Computed values

LAK ΔSCF on r²SCAN geometries gives an O atom (neighbours Zn at 1.94 Å (which has 4 O), In at 2.04 Å (5 O), In at 2.20 Å (3 O); 3.68 Å from the defect) at an O vacancy holding one H (charge -1; as H on metal; the missing O was bonded to 2 In and 1 Ga; nearest metals Ga at 1.7 Å, In at 1.9 Å, Ga at 3.3 Å, Zn at 3.6 Å and In at 3.7 Å) in reduced-density amorphous InGaZnO4 (ρ = 4.75 g cm⁻³) (remark: not checked against measurements; a learned potential made the glass; it may ionize in a larger cell; metals trap two of the electrons, and in HSE06 such forms are almost never as stable as charge +1; without the cell's charged background, about 0.2 eV higher per unit of positive charge) a ΔBE(O 1s) relative to the O mean in the defect-free film of -1.37 eV.